We ran r²SCAN+rVV10 on Sb1 Te1 Y2 in R3m and found that its PDOS(EF) of yttrium 4d orbitals per eV per atom of Y is 1.15, its PDOS(EF) of antimony 5s orbitals per eV per atom of Sb is 0.005, its PDOS(EF) of antimony 5p orbitals per eV per atom of Sb is 0.065, its PDOS(EF) of tellurium 5s orbitals per eV per atom of Te is 0.004 and its PDOS(EF) of tellurium 5p orbitals per eV per atom of Te is 0.054.
We ran DFT (r2SCAN) on In1 Rh2 Ti2 in P4/mbm and found that its PDOS(EF) of titanium 3d orbitals per eV per atom of Ti is 1.13, its PDOS(EF) of rhodium 4d orbitals per eV per atom of Rh is 0.33, its PDOS(EF) of indium 5s orbitals per eV per atom of In is 0.041 and its PDOS(EF) of indium 5p orbitals per eV per atom of In is 0.44.
We ran DFT (r2SCAN) on Al1 Fe1 Pt2 in P4/mmm and found that its PDOS(EF) of platinum 5d orbitals per eV per atom of Pt is 0.14, its PDOS(EF) of iron 3d orbitals per eV per atom of Fe is 0.71 and its PDOS(EF) of aluminum 3p orbitals per eV per atom of Al is 0.14.
We ran DFT (r2SCAN) on Co1 W1 in R-3m and found that its PDOS(EF) of tungsten 5d orbitals per eV per atom of W is 0.58 and its PDOS(EF) of cobalt 3d orbitals per eV per atom of Co is 0.81.